We ran PBEsol ΔSCF on r2SCAN+rVV10 geometries on a surface W atom (bonded to 10 W, and to Al of the adsorbate; level with the adsorbate-free surface's top heavy atom) beside intact adsorbed AlMe2(OiPr) on adsorbate-free W (110) facet (surface concentration Γ = 0.88 nm⁻²) (remark: its lab check passed, but had no case like this; at best metastable, as a reacted form is lower) and found that its EB(W 4f7/2) (EF = 0, calibrated to one experimental line) is 31.06 eV and its W 4f7/2 core-level shift with respect to the substrate line is -0.33 eV.